## Ag2TeI6 in P-31m, sheet, 1 layer
r2SCAN results
calculated bandgap: 1.88 eV

## Ca4Pd2N in I4/mmm, (100) surface, 4.7 Å film
PBEsol results
calculated bandgap: 0.00 eV

## MgHg2Se3 in Imm2, (100) surface, 10.8 Å film
PBEsol results
calculated bandgap: 0.96 eV

## Ta5Ga3 in I4/mcm, (101) slab, 11.3 Å film
PBEsol results
calculated bandgap: 0.00 eV

## CoNi2Al2 in R-3m
HSE06 results
calculated bandgap: 0.00 eV

## RbAlO2 (rubidium aluminate) in I-42d, (110) slab, 11.9 Å film
HSE06 results
calculated bandgap: 4.36 eV

## Ba2TlPCl2 in P-6m2, (11-20) slab, 6.7 Å film
LDA results
remark: doubtful: the gap is so narrow that the bands may be crossed or inverted
calculated bandgap: 0.07 eV

## Au4Ag5In in C2/m
HSE12 results
calculated bandgap: 0.00 eV

## Zr2RuGe2 in P4/mbm, (100) slab, 6.4 Å film
HSE06 results
calculated bandgap: 0.00 eV

## ScInAl in P-6m2
N12 results
calculated bandgap: 0.00 eV

## KIrS2, (11-20) film, about 11 Å thick (on the ordered crystal's own axes), with Cs for the outermost K
sX-LDA results
calculated bandgap: 1.15 eV

## Al5PSb4 in R3m, (11-20) slab, 4.3 Å film
HSE06 results
calculated bandgap: 2.19 eV

## Sr2TiRuO6 in P4/mmm
HSE12s results
remark: doubtful: a missing or small moment may come from starting with too little spin, or none
calculated bandgap: 0.00 eV

## MgInAl in P4/nmm
HSE12s results
calculated bandgap: 0.00 eV

## CsSrBr3 in R3c, (11-20) surface, 12.5 Å film
HSEsol results
calculated bandgap: 5.24 eV

## NiSn in P6/mmm, (10-10) slab, 10.6 Å film
HISS results
calculated bandgap: 0.00 eV

## LaScIn in P4/nmm, (001) slab, 7.8 Å film
MS-PBEl results
calculated bandgap: 0.00 eV

## LaNb2O6 in C2/m
HSE06 results
calculated bandgap: 0.00 eV

## LaScPt2Ge2 in P-3m1, (10-10) slab, 15.1 Å film
PBEsol results
calculated bandgap: 0.00 eV

## Rh2B in Pnnm
HISS+SOC results
calculated bandgap: 0.00 eV

## SrHOCl in P6_3mc, (11-20) slab, 6.2 Å film
HISS results
calculated bandgap: 6.29 eV

## CaZn2GaAl in Imm2, (100) surface, 10.2 Å film
HSE06 results
calculated bandgap: 0.00 eV

## AuCu5Sn6 in R-3, (11-20) surface, 3.6 Å film
vdW-DF-cx results
calculated bandgap: 0.00 eV

## WRh2 in I41/amd, (001) surface, 17.2 Å film
r2SCAN results
calculated bandgap: 0.00 eV